Ga-doped wurtzite Al0.67Sc0.33N with Ga on 16.7% of cation sites, (0001) layer biaxially strained by -1%, one quasi-random Al24Sc16Ga8N48 structure, one polar domain; r²SCAN+rVV10 (remark: not checked against measurements); 33 component of the piezoelectric stress tensor e: 1.97 C/m²; 31 component of the piezoelectric stress tensor e: -0.73 C/m²; 15 component of the piezoelectric stress tensor e: -0.32 C/m²; e31,f: -1.82 C/m²
wurtzite ZnO with Cd on 33.3% of the cation sites, stress-free, one quasi-random Zn32Cd16O48 cell, single domain; HSE (remark: not checked against measurements); 33 component of the piezoelectric stress tensor e: 1.26 C/m²; 31 component of the piezoelectric stress tensor e: -0.57 C/m²; 15 component of the piezoelectric stress tensor e: -0.45 C/m²; e31,f: -1.27 C/m²